Calculated properties

Crystal  Symmetry  System  Functional  Remark  Result
AlRu  Pm-3m, no. 221  free-standing wire, 0.44 nm across and running along [111],, wire stoichiometry Al3Ru3, 6 atoms in the 1D unit cell, temperature 300 K, axial current flow  RPBE on rescaled r2SCAN geometries  not checked against measurements  ballistic conductance at E − EF = -0.2 eV 3.29 G₀; ballistic conductance at E − EF = +0.1 eV 1.82 G₀
MgO  Fm-3m, no. 225  Re incorporated on the Mg sublattice (ReMg), energetically preferred configuration in each charge state  DD-r2SCAN  the supercell may bias an open shell's anisotropy; not checked against measurements  lowest (most negative or least positive) strain derivative of the formation energy among defect orientations, (001) biaxial tension, charge state +1, Fermi level at the valence band maximum -81 meV/%; (dE_f/dε_∥)_max over orientations, (001) biaxial strain, tension positive, q = +1, EF = E_VBM -51 meV/%; minimum ∂E_form/∂ε over orientations, uniaxial tension along [110] with lateral relaxation, charge state +1, Fermi level at Ev -38 meV/%; strain coefficient of the formation energy (tension positive) for uniaxial loading along [110] with free lateral relaxation, most positive over orientations, charge +1, Fermi level at EV -24 meV/%
hydroxylated m-HfO2(-111) slab with 2.3 singly coordinated and 2.3 bridge-bonded OH groups per nm² of surface  -  surface Hf atom (bonded to 6 O, and to Si of the adsorbate; 1.8 Å below the adsorbate-free surface's top heavy atom) beside intact adsorbed SiF2, θ = 0.76 nm⁻²  HSE06 ΔSCF on r2SCAN+rVV10 geometries  its lab check passed, but had no case like this; less sure for a transition metal in a compound  Hf 4f7/2 relative binding energy (substrate line set to zero) -0.15 eV
a rearranged form of bare monoclinic ZrO2(001), after replacing 5.6 O per nm² by 2 F each  -  1.07 nm² cell  r2SCAN+rVV10  from a provisional projection  mean ICOHP of the intact Zr–O back bonds before modification, for surface Zr bonded to 2 F of the added atoms -4.46 eV; average Zr-O back-bond ICOHP after surface modification (unbroken bonds, surface Zr with 2 added F) -4.56 eV
Si0.5Ge0.5(100)-(2×1):H (one H per dimer atom)  -  etch step (*Ge)(*Si)GeF2 + HF(g) → (*Ge)GeF3 + *SiH (HF breaking the Ge-Si back bond; once the site has reacted with 1 HF), Ge site (starting bonds F 1.75, F 1.77, Si 2.39, Ge 2.43 Å) whose 2.39 Å bond is broken, cell area 1.22 nm²  HSE06-D3(BJ)//r2SCAN+rVV10 with a ωB97M-V cluster correction  not checked against measurements; one random arrangement of the alloy  E_ads of the reactant (negative if bound) -0.39 eV; E(product) − E(separated reactants) -0.28 eV
4H-SiC  -  La incorporated on the C sublattice (LaC), 4H host, La at a hexagonal C site (off-site relaxed), charge +2, 1 unpaired electron, without free-carrier scattering, 1e20 defects per cm³, averaged over all directions  PBEsol (partly with r2SCAN force constants) + T-matrix and Boltzmann transport  the same calculation in r2SCAN missed its lab check on dopants that give free carriers; the defect's scattering is probably a little low; leaves out scattering by the defect's spin or reorientation; from a small supercell, whose images affect the defect strongly; sensitive to a small gap between the defect's levels  reduction in lattice thermal conductivity at 300 K 77 %; thermal resistivity increment ΔW (300 K) 8.1 m K/kW
Mo5Si3 thermal ALD with alternating MoBr4 and SiH3Cl pulses, MoBr4 first, on Si-terminated Mo5Si3(110)  -  doses: 10 Pa for 2 s then 100 Pa for 10 s, with 5 s purges  a mean-field microkinetic model on optB88-vdW//rev-vdW-DF2 (worse than guessing on published processes)  this model missed its lab check; growth from the precursor alone may be false; some by-products' volatility is assumed; no growth of Mo5Si3, with solid MoBr2 favoured; that may be false, as this functional puts deposition too far uphill  net per-cycle Mo growth at 100 °C 0.00 atoms/nm²; net per-cycle Si growth at 100 °C 0.00 atoms/nm²
amorphous-phase As2Se3  -  reaction Se-Se + H2O → Se-OH + H-Se of one molecule with one Se-Se bond, at one 2.31 Å bond picked as typical, with the attacked Se bonded to 1 Se and 1 As, and the leaving Se to 1 Se and 1 As at an angle of 103° to the bond, in the product  r2SCAN+rVV10  a learned potential made the glass  partial charge of the attacked selenium from Bader analysis 0.31 e; q_Bader(leaving Se) -0.21 e; Bader effective charge of the O atom originating from the molecule -1.09 e; atoms-in-molecules (AIM) net charge of the transferred hydrogen 0.04 e